## BaCo2SnN2 (space group No. 2)
r2SCAN results
volume: 18.5 Å3/atom

## NiGe2O6 (space group No. 136)
r2SCAN+U results
volume: 9.1 Å3/atom

## GeSe3 (space group No. 20)
r2SCAN+rVV10 results
volume: 28.5 Å3/atom

## Ga2Sb2S (space group No. 187)
rev-vdW-DF2 results
volume: 30.6 Å3/atom

## Cs2Au2HgBi2 (space group No. 12)
HSEsol results
volume: 45.6 Å3/atom

## NaFe5O8 (space group No. 212)
r2SCAN+U results
volume: 10.8 Å3/atom

## Mg10Ge3O16 (space group No. 166), non-spin-polarized
r2SCAN results
volume: 9.9 Å3/atom

## LaCo4Ru (space group No. 187)
r2SCAN results
volume: 15.5 Å3/atom